[HSE06] Ti-Mo-Co compound Ti₃MoCo₂, thin (101)-oriented layer, around 9 Å thick, {310} surface in the parent cubic setting, substitutional Rh on the outermost Co sites: electronic DOS in a window of about ±0.2 eV centered on the Fermi energy = 0.448 states/eV per atom, spin polarization P close to the Fermi level = 44.71 %, maximum site-projected spin moment = 1.675 μ_B
[r²SCAN] Mo-Ni compound MoNi₂, thin (001)-oriented layer, ca. 11 Å thick: electronic DOS in a window of about ±0.2 eV centered on the Fermi energy = 0.980 states/eV per atom